* LaZrCo2Ga2 (P-3m1): GGA-PBEsol D(E) averaged from about 0.2 eV below to about 0.2 eV above E_F 0.808 states/eV per atom, isotropic shear modulus μ (Hill approximation) 48.58 GPa, Hill-averaged Young's modulus 125.9 GPa, C11 194.4 GPa, C12 92.50 GPa, C13 55.07 GPa
* IrPt2Pd (P4/mmm): r2SCAN-L D(E) averaged from about 0.2 eV below to about 0.2 eV above E_F 1.779 states/eV per atom, Fermi velocity averaged over the Fermi surface 2.802 10⁵ m/s
* TiTa2Ru (I4/mmm): r²SCAN D(E) averaged from about 0.2 eV below to about 0.2 eV above E_F 0.618 states/eV per atom
* TaTiC (Cm), lattice fixed to that of TaVC: GGA-PBEsol D(E) averaged from about 0.2 eV below to about 0.2 eV above E_F 0.705 states/eV per atom
* TaW2B6 (R-3m), -1.5% uniaxial strain parallel to [11-20]: mBEEF D(E) averaged from about 0.2 eV below to about 0.2 eV above E_F 0.300 states/eV per atom, strain energy E_s 3.408 meV per atom, axial stress under uniaxial loading (tensile positive) -8.332 GPa
* Ru2Ge (Fm-3m): GGA-PBEsol D(E) averaged from about 0.2 eV below to about 0.2 eV above E_F 1.354 states/eV per atom, Fermi velocity averaged over the Fermi surface 4.396 10⁵ m/s
* ZrSn5O3 (P31m): optB88-vdW (remark: doubtful) D(E) averaged from about 0.2 eV below to about 0.2 eV above E_F 0.468 states/eV per atom
* ordered Ge0.25Si0.75 (Cc), +1.5% uniaxial strain parallel to [100]: GGA-PBEsol D(E) averaged from about 0.2 eV below to about 0.2 eV above E_F 0.150 states/eV per atom, strain energy E_s 1.767 meV per atom, axial stress under uniaxial loading (tensile positive) 2.009 GPa
* ZrNb3N4 (I4/mmm): r²SCAN D(E) averaged from about 0.2 eV below to about 0.2 eV above E_F 0.455 states/eV per atom
* Au2NiGa (P4/mmm): WC D(E) averaged from about 0.2 eV below to about 0.2 eV above E_F 0.478 states/eV per atom, Fermi velocity averaged over the Fermi surface 5.048 10⁵ m/s
* HfPbSe3Te (P3m1), under biaxial strain of +2.4% in the (0001) plane, other dimensions fixed: r2SCAN+rVV10 D(E) averaged from about 0.2 eV below to about 0.2 eV above E_F 0.169 states/eV per atom, strain energy E_s 11.20 meV per atom, mean biaxial stress (tension positive) 2.556 GPa
* RuSi (Pnma), lattice fixed to that of PtSi: rVV10 D(E) averaged from about 0.2 eV below to about 0.2 eV above E_F 0.929 states/eV per atom
* MnSnTaS6 (P3m1): r²SCAN D(E) averaged from about 0.2 eV below to about 0.2 eV above E_F 0.296 states/eV per atom, spin polarization near the Fermi level 28.04 %, largest on-site spin moment 3.305 Bohr magnetons
* ScAu4Sn (P6/mmm): HSE (remark: doubtful: the k-mesh, or the interpolation on it, may be too coarse) D(E) averaged from about 0.2 eV below to about 0.2 eV above E_F 0.347 states/eV per atom
* CdYAl4 (Immm): LDA (VWN) D(E) averaged from about 0.2 eV below to about 0.2 eV above E_F 0.332 states/eV per atom
* tetragonal SrRuO3 (I4/mcm), +1% (110) biaxial strain: GGA-PBEsol D(E) averaged from about 0.2 eV below to about 0.2 eV above E_F 0.511 states/eV per atom, spin polarization near the Fermi level -17.54 %, largest on-site spin moment 0.983 Bohr magnetons, strain energy E_s 2.721 meV per atom, mean biaxial stress (tension positive) 3.630 GPa; vs lab value: unstrained SrRuO3 (perovskite, Pnma): ordered moment 1.4 μB (for Ru, neutron diffraction)